At the LAK on r2SCAN geometries level, an O atom (neighbours Ga at 1.89 Å (which has 4 O), In at 2.07 Å (5 O), In at 2.14 Å (4 O); 2.32 Å from the defect) at an O vacancy (charge +1; the missing O was bonded to 3 In and 1 Zn; nearest metals Zn at 1.8 Å, In at 2.0 Å, In at 2.3 Å, In at 2.5 Å and Ga at 3.6 Å) in amorphous InGaZnO<sub>4</sub> (remark: a learned potential made the glass; this form is never the stable one in HSE06) shows a s-like net spin within the atom's PAW radius of 0.008 electrons and a p contribution to the atom's net spin in its projector augmented-wave (PAW) sphere of 0.072 electrons. At the HSE06 on r2SCAN geometries level, an O atom (neighbours Ga at 1.92 Å (which has 4 O), Zn at 1.98 Å (3 O), In at 2.13 Å (5 O); 2.26 Å from the defect) at an O vacancy holding one H (charge 0; as H on metal; the missing O was bonded to 2 Ga and 2 Zn; nearest metals Zn at 1.4 Å, Ga at 1.9 Å, Ga at 2.3 Å, Zn at 2.6 Å and Zn at 3.0 Å) in amorphous indium gallium zinc oxide with an atomic ratio of In:Ga:Zn = 1:1:4 (remark: a learned potential made the glass; this form is never the stable one in HSE06) shows a s-like net spin within the atom's PAW radius of 0.002 electrons and a p contribution to the atom's net spin in its projector augmented-wave (PAW) sphere of 0.061 electrons. According to r²SCAN, an In atom (neighbours O at 2.12, 2.12, 2.17 and 2.20 Å; nearest metal Zn at 3.08 Å; 1.89 Å from the defect) with the most spin in its sphere at an O vacancy (charge +1; the missing O was bonded to 1 In, 1 Ga and 1 Zn; nearest metals Ga at 1.7 Å, In at 1.9 Å, Zn at 2.0 Å, Ga at 3.2 Å and Zn at 3.5 Å) in amorphous In-Ga-Zn oxide (In:Ga:Zn = 2:1:1) (remark: a learned potential made the glass; this form is never the stable one in HSE06) has a s-like net spin within the atom's PAW radius of 0.068 electrons, a p contribution to the atom's net spin in its projector augmented-wave (PAW) sphere of 0.060 electrons and a d-projected spin population within the atomic PAW sphere of 0.012 electrons. At the HSE06 on r2SCAN geometries level, an In atom (neighbours O at 2.11, 2.12, 2.13, 2.15 and 2.19 Å; nearest metal Zn at 2.89 Å; 3.03 Å from the defect) at an O vacancy holding two H (charge +1; as two H on metals; the missing O was bonded to 1 Ga and 2 Zn; nearest metals Ga at 1.9 Å, Zn at 2.0 Å, Zn at 2.2 Å, Zn at 3.2 Å and Ga at 3.3 Å) in amorphous indium gallium zinc oxide with an atomic ratio of In:Ga:Zn = 1:1:2 (remark: a learned potential made the glass; the structure isn't a minimum in HSE06; this form is never the stable one in HSE06) shows a s-like net spin within the atom's PAW radius of -0.001 electrons, a p contribution to the atom's net spin in its projector augmented-wave (PAW) sphere of -0.002 electrons and a d-projected spin population within the atomic PAW sphere of 0.000 electrons.